Compound & Case & Functional & Remark & Thermodynamic threshold (T = 0 K) [eV] \\
\hline
gas-phase dissociative electron attachment e⁻ + Ge(CH2tBu)Cl3 → Ge(CH2tBu)Cl2⁻ + Cl & - & ωB97M-V//ωB97X-D3(BJ) & not checked against measurements & 1.08 \\
gas-phase dissociative electron attachment e⁻ + Rh(acac)(C2H4) → Rh(C2H4)⁻ + acac & acac: acetylacetonato & B2GP-PLYP-D3(BJ)//ωB97X-D3(BJ) & not checked against measurements & 3.26 \\
process RuS3(g) + e⁻ → RuS2⁺(g, rearranged) + S(g) + 2e⁻ & - & CCSD(T)//ωB97X-D3(BJ) & not checked against measurements; a large triples correction & 12.28 \\
gas-phase dissociative electron attachment e⁻ + Mo(CO)5(CNMe) → Mo(CO)4(CNMe)⁻ + CO & CNMe: methyl isocyanide & B2GP-PLYP-D3(BJ)//ωB97X-D3(BJ) & not checked against measurements & 0.29 \\